DFT results

Task: estimate the PET-OMat-S (machine-learned potential) result for Ni₄CaSiP₂ [No. 123].
Answer: softest optical mode frequency at q = 0 (negative if unstable) 124.6 cm^-1

Q: What does PBEsol+U give for MnVRb₂F₆ [No. 225]?
A: The softest optical mode frequency at q = 0 (negative if unstable) is 74.96 cm^-1.

Task: estimate the PET-OMAD-S (machine-learned potential) result for ZnTi₅ [No. 123] (remark: doubtful: it relaxed to a cell whose proportions differ from the given one's by over 8%).
Answer: softest optical mode frequency at q = 0 (negative if unstable) 83.80 cm^-1

Task: estimate the MACE-MPA-0+D3(BJ) (machine-learned potential) result for Al₂ZnGeO₆ [No. 164].
Answer: softest optical mode frequency at q = 0 (negative if unstable) 65.26 cm^-1